DFT results

crystal & symmetry & case & method & result \\
\hline
gallium oxychloride & Pca2$_1$, No. 29 & orbitals: Cl Ga O & r²SCAN+D4 & relative O-p weight at the valence band edge of the isolated layer 4 %; Cl s-projected share of the lowest unoccupied states of the isolated monolayer 1 %; relative Cl-p weight at the conduction band edge of the isolated layer 18 %; Ga s-projected share of the lowest unoccupied states of the isolated monolayer 56 %; relative Ga-p weight at the conduction band edge of the isolated layer 3 %; O s-projected share of the lowest unoccupied states of the isolated monolayer 18 % \\
aluminum oxyfluoride & Pmmn, No. 59 & orbitals: Al F O & r²SCAN+D4 & relative O-p weight at the valence band edge of the isolated layer 98 %; Al s-projected share of the lowest unoccupied states of the isolated monolayer 58 %; relative Al-p weight at the conduction band edge of the isolated layer 13 %; F s-projected share of the lowest unoccupied states of the isolated monolayer 9 %; relative F-p weight at the conduction band edge of the isolated layer 2 %; O s-projected share of the lowest unoccupied states of the isolated monolayer 9 % \\